First-principles data

Task: estimate the DFT-HSE06 result for Ge substituting for C (site 1 of 5) in SiC (space group P3m1) (1 in 35).
Answer: lattice constant a 3.096 Å, lattice constant c 12.67 Å, mean distance from the doped site to its 4 nearest neighbours 2.178 Å and change in volume per atom 2.300 %

Q: What does r²SCAN+SOC give for the C40 NbGe2 (0001) surface (11.3 Å film)?
A: The density of states within about 0.2 eV of the Fermi level is 0.676 states/eV per atom.

Task: estimate the DFT-HSE06 result for the (001) facet of scandium tungsten nitride ScWN3 (space group No. 11) (7.5 Å film).
Answer: mean distance to the nearest neighbour 1.910 Å, distance between the film's outermost nuclei 5.791 Å and shortest distance between two atoms 1.801 Å

Task: estimate the DFT-PBEsol result for the (11-20) facet of YHfPt4Ga2 intermetallic (space group No. 187) (4.3 Å film) (remark: doubtful).
Answer: density of states within about 0.2 eV of the Fermi level 0.497 states/eV per atom